Calculated properties

| crystal | symmetry | case | functional | volume [Å^3/atom] |
|---|---|---|---|---|
| La2Au3Al4Ge | P-4m2 | -2% uniaxial strain along [100] | HSE06 | 20.5 |
| TiPd2CoSi4 | Pm | - | r²SCAN | 13.9 |